Q: What does MACE-MPA-0 (machine-learned potential) give for monoclinic GaIn4Mg4 [Cm] (remark: doubtful: the cell and its end members may not have kept one structure)?
A: The energy of mixing ΔE_mix (reference states: Mg8Ga and In8Ga, both in space group I4/mmm) is -53.66 meV atom⁻¹.

Q: What does MS-PBEl give for orthorhombic GaIn6Mg2 [Immm] (remark: doubtful: it includes the strain energy of another functional's geometry)?
A: The energy of mixing ΔE_mix (reference states: Mg8Ga and In8Ga, both in space group I4/mmm) is -59.14 meV atom⁻¹.